Computed values

AlInZnTeSe3 (P1) by r²SCAN+rVV10 → occupation n_5s per Te atom 1.7, VBM-referenced center of mass of the occupied Te 5s partial DOS -10.68 eV, occupation n_5p per Te atom 4.5, VBM-referenced center of mass of the occupied Te 5p partial DOS -2.09 eV, occupation n_4p per Se atom 4.7, VBM-referenced center of mass of the occupied Se 4p partial DOS -2.63 eV
Y8BiSb5 (I-4) by r²SCAN+rVV10 → normalized volume derivative of the magnetic moment, (V/M)(dM/dV) 1.83, hydrostatic bulk modulus 67.8 GPa
K2MgNpO6 (Fm-3m) by r2SCAN → imaginary part of the interband dielectric function at 3 eV 3.4, imaginary part of the interband dielectric function at 5 eV 3.1
ZnNi3Mg2 (R-3m) by r2SCAN → imaginary part of the interband dielectric function at 0.5 eV 65, imaginary part of the interband dielectric function at 0.75 eV 62, imaginary part of the interband dielectric function at 1 eV 45, imaginary part of the interband dielectric function at 1.25 eV 32, imaginary part of the interband dielectric function at 1.5 eV 24, imaginary part of the interband dielectric function at 2 eV 14
ZnCu3Sr4 (Pmm2) by r2SCAN (remark: metallic, and in good metals electrons carry most of the heat) → B/G ratio 2.05, P-wave velocity VP 3.19 km/s, transverse acoustic velocity 1.74 km/s, Debye velocity 1.94 km/s, Debye temperature (ΘD) 187 K, κ_min 0.39 W/m·K
SnPdIrSc (F-43m) by r2SCAN → Re εr at 633 nm wavelength 5.9, optical dielectric constant (imaginary part, 633 nm) 11
Nb3In2Se4S2 (P-6m2) by r²SCAN+rVV10 → occupation n_5s per In atom 1.6, centre of gravity of the occupied In 5s states with respect to the Fermi energy -3.98 eV, occupation n_5p per In atom 1.3, occupation n_4d per Nb atom 4.2, centre of gravity of the occupied Nb 4d states with respect to the Fermi energy -2.68 eV, occupation n_4p per Se atom 4.3
C14H13CoNO7 (P-1) by r²SCAN+rVV10 → single-crystal elastic constant C44 3.3 GPa, single-crystal elastic constant C55 14.5 GPa, single-crystal elastic constant C66 6.2 GPa, single-crystal elastic constant C14 -2.2 GPa, single-crystal elastic constant C15 0.1 GPa, single-crystal elastic constant C16 0.6 GPa
YIr2Ga2 (I4/mmm) by r2SCAN → imaginary part of the interband dielectric function at 3 eV 15, imaginary part of the interband dielectric function at 5 eV 7.1
Hf2Pd2Zn3 (C2/m) by r2SCAN → imaginary part of the interband dielectric function at 0.5 eV 69, imaginary part of the interband dielectric function at 0.75 eV 51, imaginary part of the interband dielectric function at 1 eV 40, imaginary part of the interband dielectric function at 1.25 eV 33, imaginary part of the interband dielectric function at 1.5 eV 26, imaginary part of the interband dielectric function at 2 eV 17
K2InTe2 (Cmc21) by r²SCAN+rVV10 → volume 37 Å3/atom
Zn2YCa2 (P4/mbm) by r2SCAN → worst-axis ρ0λ 26.8 ×10⁻¹⁶ Ω m²
GaBa8Ge2 (C2/m) by r2SCAN → single-crystal elastic constant C46 -1.4 GPa
CrLi4SbPo2O12 (P1) by HSE06 → magnitude of the largest O magnetic moment within atomic spheres 0.16 μB
TcPbTl2Br8 (P2/m) by r²SCAN+rVV10 → magnitude of the Tc quadrupole coupling constant 14.3 MHz, highest zero-field quadrupole resonance frequency of the Tc nuclei 2.39 MHz
MgMnGaO4 (P4122) by HSE06 → calculated bandgap 3.2 eV